Simulation summary

## NdS2 (neodymium disulfide) in Pnma, orthorhombic
HSE06 hybrid DFT results
remark: 4f levels left out
calculated minimum direct energy gap: 1.80 eV

## RuRhAs2 in Pmn21
DFT (PBEsol) results
magnetic moment per atom: 0.00 μ_B/atom

## AuMgNO5 in Pbca, orthorhombic, no spin
r²SCAN+rVV10 results
mean atomic volume: 12.3 Å³/atom

## CoInPdSc in P4/nmm, tetragonal
r²SCAN+rVV10 results
bulk modulus B_0: 125 GPa

## F6NbSn in P-1, triclinic
HSE06+D3 results
calculated minimum direct energy gap: 2.18 eV
ρ: 4.00 g/cm3

## Be4CCaN2 (1 0 2) in P4/mmm, tetragonal
r2SCAN meta-GGA results
ionization energy: 3.70 eV

## InO5RuSr in P212121, orthorhombic
r2SCAN meta-GGA results
ferromagnetic stabilization energy relative to the lowest competing magnetic order: -40 meV per magnetic atom

## Bi2InTe3 in I4/mmm, tetragonal
r²SCAN+rVV10 results
calculated electronic band gap: 0.00 eV

## Li2RhO3 (lithium rhodate(IV)) in C2/m, monoclinic
r2SCAN meta-GGA results
remark: the magnetic order is undecided
magnetic moment per atom: 0.17 μ_B/atom

## In2WN4 in Fd-3m, no spin
r2SCAN meta-GGA results
E_f: -0.17 eV/atom

## NbP2Se7 in Cccm
r²SCAN+rVV10 results
ρ: 4.39 g/cm3
energy above the convex hull of competing phases: -2 meV/atom
E_coh: 3.64 eV/atom

## CaB2O4 in P63, (10-10) surface
r2SCAN meta-GGA results
surface formation energy: 1.32 J m-2

## CdCoFe2O10V2 in Pmn21, orthorhombic
r2SCAN meta-GGA results
E_f: -1.92 eV/atom

## B3Ru in P-3, trigonal, no spin
r2SCAN meta-GGA results
E_f: -0.12 eV/atom

## Co2Ga4Mn in R-3m, rhombohedral
r2SCAN meta-GGA results
largest local moment: 3.29 μB
magnetisation μ_0M: 0.00 T
absolute DOS spin polarization at E_F: 0.00 %
ferromagnetic stabilization energy relative to the lowest competing magnetic order: -22 meV per magnetic atom

## MgAgAs-type LuPtSb
r²SCAN+rVV10 results
elastic shear modulus: 58 GPa
Young's modulus E: 150 GPa

## As2Hf3Sb (10-10) in P63/mmc, hexagonal
r2SCAN meta-GGA results
surface formation energy: 0.88 J m-2

## SrMgVF6 in Cccm
r²SCAN+U results
mean atomic volume: 13.6 Å³/atom

## B2 CaPd
r2SCAN meta-GGA results
mean atomic volume: 21.5 Å³/atom

## ordered Mg0.75Zn0.25S (2 1 1) in P-43m, cubic
r2SCAN meta-GGA results
surface formation energy: 0.89 J m-2

## H3O3Tl in R-3, rhombohedral
r²SCAN+rVV10 results
elastic shear modulus: 28 GPa
Young's modulus E: 75 GPa

## CoGaIn2O6 in Amm2, orthorhombic
r2SCAN meta-GGA results
ρ: 6.56 g/cm3
energy above the convex hull of competing phases: 55 meV/atom
E_coh: 4.66 eV/atom

## MoO6YZn2 in Pc, monoclinic
r2SCAN meta-GGA results
ρ: 5.65 g/cm3
energy above the convex hull of competing phases: 51 meV/atom
E_coh: 5.34 eV/atom
density of states at the Fermi energy: 0.05 per eV per atom

## Cu2O5Sn in C2/c, monoclinic
r2SCAN meta-GGA results
largest local moment: 0.91 μB
magnetisation μ_0M: 0.00 T
ferromagnetic stabilization energy relative to the lowest competing magnetic order: -78 meV per magnetic atom

## NbNi3O6 in P-1, triclinic
r²SCAN+U results
E_f: -1.77 eV/atom

## Bi2GaSnTe6 in P-1, triclinic
r²SCAN+rVV10 results
E_f: -0.25 eV/atom

## FeMnN2 (1 1 0) in I-42d, tetragonal
r2SCAN meta-GGA results
surface formation energy: 1.57 J m-2

## HfNNi2 in P21/c, monoclinic
the learned potential PET-OMATPES, at its own relaxed structure and not DFT's results
volume V after geometry optimisation with a machine-learned force field: 11.28 Å³/atom
MLIP formation energy (MLIP-relaxed structures): -0.936 eV/atom
MLIP energy above competing phases (MLIP-relaxed structures): 51 meV/atom

## NaMgScWO6 in P21
r2SCAN meta-GGA results
magnetic moment per atom: 0.00 μ_B/atom

## Li4O5Se in C2/c, monoclinic
HSE06 hybrid DFT results
calculated minimum direct energy gap: 4.93 eV
calculated E_gap with SO coupling: 4.81 eV

## CuMgO2 in I41/amd
r²SCAN+U results
largest altermagnetic band splitting: 0.33 eV
mean altermagnetic band splitting: 0.057 eV
energy of the lowest non-altermagnetic order relative to the lowest altermagnetic order: 2.4 meV per magnetic atom

## Cu4O21Sr7Tc6 in P2/c, monoclinic
r²SCAN+U results
ρ: 6.15 g/cm3
energy above the convex hull of competing phases: 22 meV/atom